RPBE ΔSCF on r²SCAN+rVV10 geometries predicts that a C atom (in C14H18Ru; bonded to 2 C and Ru, and to Ru of the surface) of reacted Ru(EtCp)2 (rearranged) on clean Ru(0001) (coverage 0.99 × 10¹⁴ cm⁻²) (remark: its lab check passed, but had no case like this; other products may be lower) has a C 1s BE (vs. EF, one-point calibration to experiment) of 283.84 eV.